GaNi₄Zr (space group F4̄3m, No. 216) by r²SCAN -> mean density of states in a window of roughly ±0.4 eV centred on EF 0.780 states/eV per atom
ZrCdN₂ (space group R3̄m, No. 166) by MVS -> conduction-band effective mass 0.81 m_e
SnGeSi2O8 (space group Immm) by B3LYP -> theoretical bandgap energy 4.54 eV
Zn₂NiSr (space group R3m, No. 160) by PET-OMat-S (machine-learned potential) -> ΔHf -0.24 eV per atom
HgNaSbS₄ (space group I4̄, No. 82) by DFT-LDA (remark: doubtful: it relaxed to a cell whose proportions differ from the given one's by over 8%; without LO-TO splitting) -> highest phonon wavenumber at q = 0 (without LO–TO splitting) 370 cm-1
Ta₂ZrWGe₂ (space group I4mm, No. 107), in the HfZrTa₂Ge₂ lattice by PET-MAD-S 1.6 (machine-learned potential) (remark: without LO-TO splitting) -> highest phonon wavenumber at q = 0 (without LO–TO splitting) 246 cm-1
Mg₃Ba₃AsP₂H₃ (space group R3, No. 146) by vdW-DF-C09 -> theoretical lowest direct bandgap 2.000 eV
WTa₃Nb₈ (space group C2/m, No. 12) by SevenNet-l3i5 (machine-learned potential) -> ΔHf -0.02 eV per atom
Y2Sc2InN5 (space group Immm) by GGA-PBEsol (remark: doubtful) -> average electronic part of the relative permittivity 10.50, n_avg (long-wavelength limit, mean over directions) 3.241
Ga₂In₃P₄As (space group Imm2, No. 44), -1.5% biaxial strain in (001), no Poisson relaxation by GGA-PBEsol (remark: without LO-TO splitting) -> highest phonon wavenumber at q = 0 (without LO–TO splitting) 357 cm-1
Ag₃Pt (space group Pm3̄m, No. 221), uniaxial strain ∥ [001]: +2%, transverse dimensions constant by MACE-MPA-0 (machine-learned potential) (remark: without LO-TO splitting) -> highest phonon wavenumber at q = 0 (without LO–TO splitting) 153 cm-1
Bi₂CaBa₂ (space group P3̄m1, No. 164) by HISS -> theoretical bandgap energy 0.59 eV
Hg3S2Se (space group P31m), on the lattice of Cd3S2Se by r²SCAN -> ⟨dNN⟩ 2.561 angstrom, mean distance between the mercury site and the 4 closest atoms 2.583 angstrom
CaHe₂TiF₆ (space group Fm3̄m, No. 225) by r²SCAN+D3(BJ) (remark: without LO-TO splitting) -> highest phonon wavenumber at q = 0 (without LO–TO splitting) 657 cm-1
InPt₂Sc₃ (space group P4/mmm, No. 123) by GGA-PBEsol -> c-axis resistivity scaling figure of merit (ρ0λ) 11.83 10⁻¹⁶ Ω m²
Au₄RhMg₂ (space group I4/mmm, No. 139) by optB86b-vdW -> volume per atom 18.1 Å³/atom
Ga₂AgTi₃ (space group P4/mmm, No. 123) by HSE -> mean density of states in a window of roughly ±0.2 eV centred on EF 0.635 states/eV per atom
CoRuLaAs₂ (space group I4̄m2, No. 119) by HSE -> minimum optical phonon frequency ω_min at the Γ point (imaginary modes negative) 102.7 cm-1
ZnCdSeTe (space group R3m, No. 160), in the HgZnSeTe lattice by r²SCAN (remark: without LO-TO splitting) -> highest phonon wavenumber at q = 0 (without LO–TO splitting) 180 cm-1
NaCl-type magnesium selenide, uniaxially strained by +2.4% along [001] by DFT-LDA -> minimum optical phonon frequency ω_min at the Γ point (imaginary modes negative) 146.1 cm-1, average electronic part of the relative permittivity 6.720, n_avg (long-wavelength limit, mean over directions) 2.592, optical anisotropy Δn (ne − no) 0.018; vs lab value: unstrained MgSe (rock salt, Fm-3m): refractive index 2.44 (at 589 nm); unstrained MgSe (rock-salt, Fm-3m): electronic permittivity 5.95
RbLi₂PSe₃S (space group Cm, No. 8) by GGA-PBEsol -> longitudinal wave velocity of the polycrystalline aggregate 3.557 km s⁻¹, polycrystalline shear wave velocity 1.947 km s⁻¹, Debye characteristic temperature from elastic data 223.2 K
In₂ZnSiO₆ (space group R3, No. 146) by rVV10 -> theoretical lowest direct bandgap 2.030 eV
Pb₂Sn₂CaS₅ (space group Imm2, No. 44) by vdW-DF3-opt1 (remark: doubtful: it includes the strain energy of another functional's geometry) -> ΔH_mix relative to CaPb₄S₅ (Immm) and CaSn₄S₅ (Immm) 2.666 meV/atom
InCsC₂S₆ (space group R3̄, No. 148) by r²SCAN -> theoretical bandgap energy 1.02 eV